Computed values

c-HfO₂ (111) slab in vacuum (Fm-3m, 5 cation layers), at +1.5% biaxial strain, bare, held to its symmetry; r2SCAN+rVV10 (remark: not checked against measurements); in-plane σ_bulk parallel to the 7.23 Å cell edge at the same strain (σ > 0 in tension): 4.90 GPa; σ_yy of the identically strained bulk (in-plane y ⊥ 7.23 Å lattice vector, tensile > 0): 4.89 GPa; magnitude of the in-plane shearing stress parallel to the cell's 7.23 Å side in a bulk crystal under identical strain: 0.00 GPa